An O atom (bonded to 1 In and 2 Ga; 3.52 Å from the defect) at an O vacancy holding one H (charge -1; as H on metal; the missing O was bonded to 2 In and 1 Ga; nearest metals Zn at 1.5 Å, In at 1.9 Å, Zn at 2.1 Å, Zn at 2.6 Å and Ga at 3.0 Å) in non-crystalline InGaZnO4 formed by cooling at 270 kelvin per picosecond was studied in r²SCAN (remark: not checked against measurements; a learned potential made the glass; metals trap two of the electrons, and in HSE06 such forms are almost never as stable as charge +1; includes a lasting rearrangement of the glass; without the cell's charged background, about 0.2 eV higher per unit of positive charge; with the core hole its sign may differ), where its initial-state O 1s binding-energy shift (relative to its element's mean in the defect-free film) equals -0.49 eV and its initial-state O 1s binding-energy shift (relative to the same atom without the defect) equals -0.11 eV.

F_i-Cl_C in 4H-SiC (in its lowest form at each charge) was studied in HSE (remark: not checked against measurements), where its relaxation volume (charge +2, Fermi level at the valence band top) equals 17.5 Å³, its relaxation volume (charge +2, Fermi level at the conduction band bottom) equals 18.2 Å³, its slope of the formation energy with tensile biaxial strain in the (001) plane (charge +2, Fermi level at the valence band top) equals -531 meV/%, its slope of the formation energy with tensile strain under uniaxial stress along [100] (charge +2, Fermi level at the valence band top, minimum over orientations) equals -229 meV/% and its slope of the formation energy with tensile strain under uniaxial stress along [100] (charge +2, Fermi level at the valence band top, maximum over orientations) equals -171 meV/%.

Within DD-PBE0, a substitutional nitrogen impurity (N_O) in an amorphous oxide of In and Ga in the atomic ratio 1:5 (at an O site originally bonded to Ga at 1.82 Å, Ga at 1.85 Å, In at 2.13 Å) (remark: a learned potential made the glass; not checked against measurements, and a related check on crystals missed; a single hole may be bound too weakly; one site in one model) is found to have a transition level below conduction band (+1/0) of 2.14 eV, a transition level below conduction band (0/-1) of 1.55 eV, a transition level above valence band (+1/0) of 2.09 eV and a transition level above valence band (0/-1) of 2.68 eV.

AlH2(CH3) on Al-terminated Al3Ti(110) was studied in rev-vdW-DF2 (remark: this method missed its lab check), where its adsorption energy (negative if bound) equals -1.96 eV and its formation energy (against Al(s), CH4(g) and H2(g)) equals -0.38 eV.

Within r2SCAN+rVV10, the reaction nPrCOOH → C4H7O2* + H* (nPrCOOH = butanoic acid) on amorphous Al2O3 with 7.2 OH per nm² (1.11 nm² cell) (remark: not checked against measurements; one patch of a glass that a learned potential made; other bonds change too; the slab has a lower form) is found to have a reaction energy (from the separated reactants to the adsorbed products) of -1.70 eV.

Within r2SCAN+rVV10//rev-vdW-DF2, the reaction Mo(CO)6* → Mo(CO)5* + CO* on Si-terminated tetragonal MoSi2(112) (remark: this method puts whole depositions too far uphill) is found to have a reaction energy (each species adsorbed separately) of -0.49 eV.

Within HSE06+rVV10 on r2SCAN+rVV10 geometries, lone magnesium adatom on suspended monolayer 1H-WSe2 with one oxygen dopant replacing an Se atom of the upper face (remark: the same calculation in r2SCAN+rVV10 missed its lab check) is found to have a binding energy (at its deepest site, against the free atom, positive if bound) of 0.87 eV, an energy relative to the free atom (at the transition state for passing through) of 3.76 eV, an energy relative to an adatom on the pristine sheet (at its deepest site) of -0.57 eV and an energy relative to an adatom on the pristine sheet (at the transition state for passing through) of 4.06 eV.

The band of the twist of CH2 bonded to C and Si (mixed with the rock of CH3 bonded to C; the higher in wavenumber of 2 such; one mode per cell) at the reacting site after the step O-H* + Si(nPr)(OMe)3 → O-Si(nPr)(OMe)2* + MeOH on amorphous SiO2 surface with 4.1 OH groups per nm² (1.5 nm² cell) was studied in GGA-PBEsol (remark: not checked against measurements; one small patch, and a learned potential made the glass; the product may have lower forms), where its infrared intensity (per cell, field normal to the surface) equals 4.2 km/mol.

SiCl4 adsorbed on bare Si0.5Ge0.5(100), with buckled dimers (p(2×2)) (coverage 0.82 per nm², intact) was studied in r2SCAN+rVV10 (remark: one random arrangement of the alloy; at best metastable, as a reacted form is lower in r2SCAN+rVV10), where its deformation energy of the surface equals 0.00 eV, its deformation energy of the adsorbate equals 0.00 eV, its interaction energy of the deformed adsorbate and surface equals -0.45 eV, its nonlocal dispersion term of the adsorption energy equals -0.32 eV, its zero-point energy change on adsorption equals 0.01 eV and its highest harmonic wavenumber of the adsorbate equals 618 cm-1.

Within r2SCAN+rVV10, a 2-atom Au cluster on bare AlN(10-10) (lowest form found, unreacted with the surface) (remark: this method missed its lab check) is found to have a binding energy per atom against isolated adatoms (positive if bound) of 0.61 eV, an energy to detach one atom as an isolated adatom of 1.22 eV, an energy per atom relative to the bulk metal of 0.78 eV and a binding energy per atom against free atoms (positive if bound) of 3.04 eV.

Within r2SCAN+rVV10, Hf0.5Zr0.5O2 in the antipolar Pbca structure with a cation-site Ge doping level of 6.25% (clamped to the polar phase's (001) plane at +1% biaxial strain, in its own lowest orientation, one quasi-random Hf15Zr15Ge2O64 cell) (remark: not checked against measurements) is found to have a shortest edge of the pseudocubic cell of 4.950 Å, a middle edge of the pseudocubic cell of 5.068 Å and a longest edge of the pseudocubic cell of 5.330 Å.

The reaction [C2H5O]* + HfCp2Me2 → Me* + [C2H5O]Hf(C5H5)2Me (HfCp2Me2 = bis(cyclopentadienyl)dimethylhafnium) at a full inhibitor layer of ethanol (bound by EtOH → C2H5O* + ½ H2; 6.7 per nm²), less one molecule per cell, on clean (110) surface of tungsten (1.48 nm² cell) was studied in rev-vdW-DF2//r2SCAN+rVV10 (remark: not checked against measurements; a higher saddle may lie on the way; an inhibitor lifts off the surface, over an unknown barrier; includes a rearrangement of the surface; the reference layer relaxed to a lower form; the top may be a constrained point on the way into the layer), where its transition-state energy (relative to the separated reactants) equals 1.89 eV.

Al(C2H5)2F adsorbed on Al/Ni-terminated NiAl(110) was studied in rev-vdW-DF2, where its shortest bond from adsorbate Al to surface Ni equals 2.51 Å, its shortest bond from adsorbate Al to surface Al equals 2.97 Å, its shortest bond from adsorbate F to surface Al equals 1.86 Å, its longest Al-C bond length within the adsorbate equals 2.00 Å, its C-C bond length within the adsorbate equals 1.53 Å and its Al-F bond length within the adsorbate equals 1.87 Å.

Within HSE, Zn_i in tetragonal perovskite PbTiO3 (remark: a lower state may be missing; this method missed its lab check on levels) is found to have a zero phonon line (hole capture at charge +1) of 2.69 eV, a relaxation energy (hole capture at charge +1) of 0.93 eV, a mean phonon energy (hole capture at charge +1) of 80 meV, a lower bound on the Huang Rhys factor (hole capture at charge +1) of 11.6, a classical barrier to nonradiative capture (hole capture at charge +1) of 0.84 eV and an emission peak if radiative (hole capture at charge +1) of 1.76 eV.

Within r2SCAN + a Boltzmann size-effect model, S-phase Al2CuMg ((100) top surface, current along [001], single crystal with fully diffuse surfaces) (remark: not checked against measurements; its bulk resistivity comes from a calculation that missed its lab check) is found to have a square-wire resistivity at 295 K (5 nm wide) of 20.1 μΩ cm, a square-wire resistivity at 295 K (10 nm wide) of 12.9 μΩ cm and a square-wire resistivity at 295 K (20 nm wide) of 9.09 μΩ cm.

Within harmonic transition-state theory on RPBE//rev-vdW-DF2, the elementary step Al(CH3)I2* → Al(CH3)I* + I* on the Al-terminated (110) surface of γ-TiAl is found to have a log10 of the forward rate constant in s⁻¹ (200 °C) of 11.9, a log10 of the forward rate constant in s⁻¹ (300 °C) of 12.0, a log10 of the forward rate constant in s⁻¹ (400 °C) of 12.0, a log10 of the backward rate constant in s⁻¹ (300 °C, per site at unit coverages) of 11.2 and a log10 of the reaction probability per collision from the gas (300 °C) of 0.0.

The reaction O-H* + Hf(NMe2)4 → O-Hf(NMe2)3* + HNMe2 (with further changes of bonds; Hf(NMe2)4 = tetrakis(dimethylamido)hafnium) on amorphous Si2N2O (1.7 NH2/nm², 3.4 OH/nm², 3.4 NH/nm²) (1.18 nm² cell, gas at 10 Pa) was studied in transition-state theory on optB88-vdW//r2SCAN+rVV10 (remark: r2SCAN+rVV10 missed its lab check on sticking probabilities; its edge-sharing tetrahedra may be unusually reactive; one patch of a glass that a learned potential made; the slab has a lower form; with estimated vibrations), where its log10 of the reaction probability per collision (250 °C) equals -0.9.

Within ωB97M-V//r2SCAN+rVV10, the reaction [C2H3O2]* + Hf(NEtMe)4 → NEtMe* + [C2H3O2]Hf(NEtMe)3 (Hf(NEtMe)4 = tetrakis(ethylmethylamido)hafnium) at a full inhibitor layer of acetic acid (bound by AcOH + NH2* → C2H3O2* + NH3; 4.3 per nm²) on amorphous Si3N4, surface groups: 4.3 NH2/nm² + 4.3 NH/nm² (1.16 nm² cell) (remark: not checked against measurements; crowded by its periodic images; from a constrained structure, not a true saddle; its edge-sharing tetrahedra may be unusually reactive; one patch of a glass that a learned potential made; the slab has a lower form) is found to have an activation barrier (from the adsorbed state) of 2.40 eV.

Within r2SCAN with semicore states, an O atom (bonded to 2 In and 1 Ga at 1.88 to 2.23 Å) in amorphous In-Ga-Zn oxide (In:Ga:Zn = 2:2:1) (defect-free, quenched sample 1) (remark: such values missed their lab check; a learned potential made the glass; the sign means little, as η is near 1) is found to have a quadrupole coupling C_Q of ¹⁷O of -4.27 MHz.

hcp Ru (10-11) facet carrying one O adatom per cell (cut with its top layer 0.34 Å above the next, 105 Å² surface cell) was studied in r2SCAN + Boltzmann transport (remark: this method missed its lab check), where its diffuseness 1 - p of electron scattering (share of drift momentum lost, 0 if specular) equals 0.660, its added resistivity times thickness per surface of a thick film (averaged over current directions) equals 5.95 μΩ cm nm, its added resistivity times thickness per surface of a thick film (current along [1-210]) equals 5.65 μΩ cm nm, its added resistivity times thickness per surface of a thick film (current along [10-1-2]) equals 6.25 μΩ cm nm, its diffuse-scattering cross-section per defect equals 14.5 Å² and its rise in resistivity times thickness over the clean surface's, scaled to one defect per nm² equals 1.31 μΩ cm nm.

Within r2SCAN+rVV10, a 5-atom Cu cluster on Si(100)-(2×1), with one OH and one H on each dimer, and every OH on the same side of the row (lowest heaped or upright form) (remark: an atom lies within the surface) is found to have a shortest Cu-Cu distance within the cluster of 2.29 Å, a shortest distance to a surface H atom of 1.65 Å, a net Bader charge on the cluster of 0.05 e, a net Hirshfeld spin moment on the cluster of 0.0 μB and an adhesion energy against the free cluster frozen in this shape (positive if bound) of 5.61 eV.

Within HSE06 on r2SCAN geometries, SiGe (F-43m) with 6.25% of the Si atoms replaced by Pb (1.5×10²¹ cm⁻³) (ordered alloy, periodic array of neutral dopants, at the undoped r2SCAN lattice, no spin-orbit coupling) (remark: not checked against measurements) is found to have a number of free carriers per dopant in the host's bands of 0.00, a calculated band gap of the undoped host of 1.091 eV and a calculated gap between the doped cell's filled and empty bands (at the sampled k-points) of 0.975 eV.

Within r²SCAN, Ga2O3 in C2/m (β-gallia-type structure, axes b < c < a, β = 104°, in biaxial tension in (001), equal strains in the plane, free along its normal) (remark: past the first instability in r2SCAN) is found to have a distance between the Ga-O neighbours that the load stretches most (at 6% biaxial strain) of 2.102 Å, a distance between the Ga-O neighbours that the load stretches most (at 8% biaxial strain) of 2.152 Å, a distance between the Ga-O neighbours that the load stretches most (at 10% biaxial strain) of 2.270 Å, a distance between the Ga-O neighbours that the load stretches most (at 11% biaxial strain) of 2.427 Å and a distance between the Ga-O neighbours that the load stretches most (at 12% biaxial strain) of 2.683 Å.

gaseous CoBr2 was studied in PBE0-D3(BJ), where its Co-Br distance (centre to ligand) equals 2.216 Å, its intrinsic atomic orbital charge on the central Co equals 1.08 e and its Bader charge on the central Co equals 1.02 e.

Within LAK on r2SCAN geometries, an O atom (bonded to 4 Zn; 2.87 Å from the defect) at an O vacancy (charge 0; the missing O was bonded to 4 Zn; nearest metals Zn at 1.6 Å, Zn at 1.7 Å, Zn at 1.8 Å, Zn at 1.9 Å and Zn at 2.7 Å) in amorphous In-Ga-Zn oxide (In:Ga:Zn = 1:3:6) (remark: such values missed their lab check; a learned potential made the glass) is found to have a quadrupole coupling C_Q of ¹⁷O of 2.99 MHz.

gaseous SnF(NH2)2 (name: diamidofluorotin) was studied in r2SCAN-D4//ωB97X-D3(BJ) (remark: not checked against measurements), where its vertical ionization energy equals 8.28 eV, its adiabatic ionization energy equals 7.74 eV, its vertical electron affinity equals 1.68 eV, its adiabatic electron affinity equals 2.38 eV and its anion vertical detachment energy equals 2.96 eV.

An In atom (bonded to 6 O; 2.88 Å from the defect) at interstitial H (charge +1; as a hydroxyl; nearest metals In at 2.4 Å, Ga at 2.7 Å, In at 2.7 Å, In at 2.8 Å and In at 2.9 Å) in amorphous oxide of In and Ga in the atomic ratio 3:1 was studied in HSE06 on r2SCAN geometries (remark: such values missed their lab check, which had only other elements; a learned potential made the glass), where its quadrupole coupling C_Q of ¹¹⁵In equals -371 MHz.

the Si–O bond-breaking reaction in H3PO4-assisted aqueous hydrolysis of a low-k organosilicate, modeled by the Si(CH3)3-OSiH3 cluster (3 further explicit waters, etchant at 1 mol/L, direct path with no adduct) was studied in r2SCAN-D4/SMD//B3LYP-D4 (remark: this method missed its lab check; the change with temperature is unreliable), where its log10 of the Eyring rate per bond in s⁻¹ (80 °C, 1 mol/L of etchant) equals -3.8 and its log10 of the Eyring rate per bond in s⁻¹ (160 °C, 1 mol/L of etchant) equals -2.5.

Within optB88-vdW//r2SCAN+rVV10, the reaction MoCl5 → MoCl4* + Cl* at a full inhibitor layer of benzenethiol (bound by PhSH → C6H5S* + ½ H2; 2.8 per nm²), less one molecule per cell, on pristine TiN(100) (1.78 nm² cell) (remark: not checked against measurements; the inhibitors move aside, over an unknown barrier) is found to have a reaction energy (from the separated reactants to the adsorbed products) of -4.31 eV.

perovskite BaTiO3 ((111) film at -2% biaxial strain, space group R3m, pseudocubic axes a ≤ b ≤ c, single domain at 0 K and fixed strain) was studied in GGA-PBEsol (remark: the same calculation in r2SCAN+rVV10 missed its lab check; functionals disagree over twofold along one direction; the cell is polar, so this may be a frozen ferroelectric's response), where its lowest principal static permittivity equals 55.1, its middle principal static permittivity equals 83.0 and its highest principal static permittivity equals 83.5.

Within ωB97M-V//ωB97X-D3(BJ), the gas-phase dissociative ionization e⁻ + SnMe3(NH2) → SnMe2(NH2)⁺ + CH3 + 2 e⁻ (remark: not checked against measurements) is found to have a thermochemical threshold energy at 0 K of 9.06 eV.

H⁻ production by DEA to gas-phase SnHBr with SnBr as the neutral fragment was studied in PBE0-D3(BJ)//ωB97X-D3(BJ) (remark: not checked against measurements), where its thermochemical threshold energy at 0 K equals 1.82 eV.